We ran LAK on r2SCAN geometries on a Ga atom (bonded to 4 O; 3.17 Å from the defect) at interstitial H (charge -1; as H on metal; nearest metals In at 1.8 Å, Ga at 2.3 Å, Ga at 2.9 Å, In at 3.0 Å and Ga at 3.2 Å) in amorphous indium-gallium oxide (1:1 In:Ga) (remark: such values missed their lab check; a learned potential made the glass; usually not the lowest form at this charge) and found that its quadrupole coupling C_Q of ⁷¹Ga is -8.6 MHz. When an O atom (neighbours Ga at 1.87 Å (which has 5 O), In at 2.05 Å (5 O), In at 2.14 Å (6 O); 1.94 Å from the defect) at an O vacancy (charge +2; the missing O was bonded to 3 In; nearest metals In at 2.3 Å, In at 2.5 Å, In at 2.7 Å, In at 3.2 Å and Ga at 3.5 Å) in amorphous InGaZnO4 (cooled at 270 K/ps) (1 eV broadening, energy scale calibrated to ZnO's measured peak) is calculated with r2SCAN with half a core hole (remark: not checked against measurements; a learned potential made the glass), the peak cross-section of the O K-edge absorption (1st of 3 peaks) is 0.92 Mb, the peak cross-section of the O K-edge absorption (2nd of 3 peaks) is 1.13 Mb and the peak cross-section of the O K-edge absorption (3rd of 3 peaks) is 0.47 Mb. When Cr on Al's site in θ-CuAl2 [I4/mcm] is calculated with DFT (r2SCAN) (remark: not checked against measurements), the lowest principal value of the elastic dipole (positive if it expands the crystal) is -2.4 eV, the middle principal value of the elastic dipole (positive if it expands the crystal) is -0.7 eV and the highest principal value of the elastic dipole (positive if it expands the crystal) is 1.3 eV. We ran DFT (r2SCAN) on an O atom (bonded to 3 In and 1 Zn; 3.20 Å from the defect) at interstitial H (charge -1; as H on metal; nearest metals Zn at 1.6 Å, In at 2.0 Å, In at 3.3 Å, Ga at 3.4 Å and In at 3.6 Å) in amorphous In-Ga-Zn oxide (In:Ga:Zn = 2:2:1) (remark: not checked against measurements; a learned potential made the glass; usually not the lowest form at this charge; includes a lasting rearrangement of the glass; without the cell's charged background, about 0.2 eV higher per unit of positive charge; with the core hole its sign may differ) and found that its initial-state O 1s binding-energy shift (relative to its element's mean in the defect-free film) is -0.01 eV and its initial-state O 1s binding-energy shift (relative to the same atom without the defect) is -0.08 eV. When the gas-phase dissociative electron attachment e⁻ + MoCl2(OMe) → MoCl(OMe) + Cl⁻ is calculated with B2GP-PLYP-D3(BJ)//ωB97X-D3(BJ) (remark: not checked against measurements), the thermochemical threshold energy at 0 K is 0.75 eV. When a free-standing (111) film of 5 cation layers cut from polar orthorhombic (Pca21) HfO2 (polar axis c, at +3% biaxial strain, with 1 × (OH⁻ added on the positive face and H⁺ added on the negative face) per 48 Å² cell) is calculated with r2SCAN+rVV10 (remark: not checked against measurements), the mean bond length of OH bound to 2 cations (at the polarization's negative face) is 2.21 Å and the mean Bader charge of OH bound to 2 cations (at the polarization's negative face) is -0.71 e. When an O atom (bonded to 3 In and 1 Zn; 3.34 Å from the defect) at an O vacancy (charge +2; the missing O was bonded to 3 In and 1 Zn; nearest metals In at 2.3 Å, In at 2.7 Å, Zn at 2.7 Å, In at 2.8 Å and In at 3.4 Å) in amorphous In-Ga-Zn oxide (In:Ga:Zn = 5:1:3) is calculated with HSE06 on r2SCAN geometries (remark: such values missed their lab check; a learned potential made the glass; includes a lasting rearrangement of the glass), the quadrupole coupling C_Q of ¹⁷O is -2.90 MHz. When F on O's site in B-Ta2O5 [C2/c] (on the 8f site with 2 Ta neighbours at a mean 1.92 Å) is calculated with DD-RSH-CAM, the distance from the F atom to its nearest neighbour, Ta (charge +1) is 2.00 Å, the displacement of the F atom from the lattice site (charge +1) is 0.06 Å, the distance from the F atom to its nearest neighbour, Ta (charge 0) is 2.05 Å and the displacement of the F atom from the lattice site (charge 0) is 0.10 Å. We ran DFT (r2SCAN) on a free-standing 1.22 nm thick (100) film of AlPt [P213] (10 atomic layers, both faces Al/Pt-terminated and cut 0.92 Å above the next Al/Pt layer) and found that its relaxed interlayer spacing (layers 1 and 2 from the top) is 0.728 Å, its relaxed interlayer spacing (layers 2 and 3 from the top) is 1.623 Å and its relaxed interlayer spacing (layers 3 and 4 from the top) is 0.852 Å. When the reaction Sc(Me-amd)2* → Sc(Me-amd)* + Me-amd* on Al/Sc-terminated Al3Sc(111) (Me-amd: N,N'-dimethylacetamidinate) is calculated with harmonic transition-state theory on RPBE//rev-vdW-DF2, the log10 of the forward rate constant in s⁻¹ (200 °C) is -0.7, the log10 of the forward rate constant in s⁻¹ (300 °C) is 1.5, the log10 of the forward rate constant in s⁻¹ (400 °C) is 3.0 and the log10 of the backward rate constant in s⁻¹ (300 °C, per site at unit coverages) is 10.8. When CCCH2O* → CCCHO* + H* on Cu(111) is calculated with rev-vdW-DF2 (remark: not checked against measurements), the reaction energy (each species adsorbed separately) is 0.23 eV. We ran HISS on H_i in 4H-SiC [P63mc] (net spin 1 μB at charge 0 and 0 μB at charge -1, in a metastable form at charge -1) (remark: one charge is never the lowest (negative U)) and found that its mass-weighted displacement ΔQ between the charge states (0/-1) is 1.14 amu^½ Å and its largest displacement of an atom between the charge states (0/-1) is 0.21 Å. We ran DFT (r2SCAN) on P at the coincidence interface of Mo(110) with O-terminated α-quartz SiO2(0001) (one solute atom per 1.19 nm², matched at 17:6 surface cells, rotated by 4.7°, SiO2 strained by -0.9% and -4.3%) (remark: not checked against measurements; an idealized interface, with no sites tried inside the SiO2; the partner has distorted) and found that its segregation energy from a substitutional site in bulk Mo (negative if bound) (most stable site) is -1.50 eV. When an extra Li atom in hydrogenated amorphous silicon carbide (SiC:H) with 42% H (charge +1, mean over cells) is calculated with DFT (r2SCAN) (remark: not checked against measurements; the glass is a bond-switching model), the barrier to migrate 10 Å from its lowest site is 0.57 eV. When clean alpha-phase Al2O3(0001) substrate after SiH3Cl adsorption (coverage 0.73 per nm², reacted: split into SiH3 (on O) and Cl (on Al), 1 Si-Cl bond opened) is calculated with ωB97M-V//r2SCAN+rVV10 (remark: not checked against measurements; other products may be lower), the reactive adsorption energy from the gas (negative if exothermic) is -2.03 eV. When the surface reaction Si3H8(ads) → SiH3SiHSiH3(ads) + H(ads) on Ni/Si-terminated NiSi(111) with 2.6 Si adatoms per nm² (1.16 nm² cell) is calculated with RPBE//rev-vdW-DF2 (remark: not checked against measurements), the reaction energy (each species adsorbed separately) is -0.78 eV.